When FePd5 (space group Cmmm) is calculated with DFT (PBEsol), the incompressibility is 201 GPa.
When a substitutional Bi impurity at the Ni site (Bi_Ni) in B2 NiMn (1 in 16) is calculated with BEEF-vdW, the mean density of states in a window of roughly ±0.4 eV centred on E_F is 0.728 states/eV per atom, the degree of spin polarisation around E_F is -46.41 %, the net spin magnetization integrated over the cell is 68.98 μ_B and the largest single-site spin moment (m_max) is 3.616 μ_B.
We ran HSE06 hybrid DFT on the (100) surface of Mg3MnO4 (space group I4/mmm) (10.6 Å film) (remark: not the ground state) and found that its largest single-site spin moment (m_max) is 4.381 μ_B.
We ran DFT (PBEsol) on Mg substituting for Sc (site 2 of 2) in Sc2PbHfO6 (space group R3) (1 in 8) and found that its ΔE_sub is 3.93 eV.
We ran r2SCAN meta-GGA on the (111) surface of Rh3Ga (space group Pm-3m) (8.8 Å film) and found that its surface energy σ is 1.60 J/m2.
We ran r2SCAN meta-GGA on Ba3As2Bi (space group P-62m) and found that its C44 is 16.33 GPa, its ν_H is 0.298, its polycrystalline longitudinal elastic wave velocity v_l is 3.130 km s⁻¹, its speed of sound (shear waves, polycrystal) is 1.679 km s⁻¹ and its Debye temperature from elastic wave velocities is 163.8 K.
We ran r2SCAN meta-GGA on the (10-10) surface of Nb2Ru (space group P-3m1) (3.9 Å film) and found that its average distance from each atom to its closest neighbor is 2.449 Å, its height difference between the highest and lowest nuclei in the film is 2.553 Å and its shortest interatomic contact is 2.302 Å.
We ran HSE06+D3 on an ultrathin sheet of VTe2H (space group R3m) (1 layer) and found that its IP is 5.22 eV.
We ran r2SCAN+SOC on a substitutional In impurity at the Sn site (In_Sn) in Ba2Sr3Ga5Sn (space group P-6m2) (1 in 4) (remark: doubtful: it includes the strain energy of another functional's geometry) and found that its ΔE_sub is 1.01 eV.
When a film with its surfaces parallel to the (001) planes of Zr3Sn (about 10 Å thick, with Al for the outermost Sn) is calculated with HSE06 hybrid DFT, the work function is 4.06 eV.
When a neutral Al vacancy (V_Al) in La3CuAl3Si2 (space group P31m) (27-atom cell, from the pure elements) is calculated with HSE06 hybrid DFT (remark: doubtful: it includes the strain energy of another functional's geometry), the E_f is 1.39 eV.
We ran TM on the (11-20) surface of Y2PdSe (space group R-3m) (7.9 Å film) (remark: doubtful: it includes the strain energy of another functional's geometry) and found that its surface energy σ is 1.16 J/m2.